DFT results

strontium magnesium tungstate (Sr₂MgWO₆) in I4/m, No. 87, (1 0 0) facet, top layer O, then O; r2SCAN; surface energy γ 1.26 J/m2